First-principles data

Q: What does hybrid DFT (HSE06) give for O5 Si1 V2 (Fddd, No. 70) (temperature: 600)?
A: The relative contribution of four-phonon processes to the scattering of heat-carrying modes at 600 K, from the Boltzmann transport equation with HSE06 is 11.8 % and the phonon mean-free-path at a normalised accumulated thermal conductivity of 0.5 at 600 K (Peierls–Boltzmann equation, HSE06) is 9.3 nm.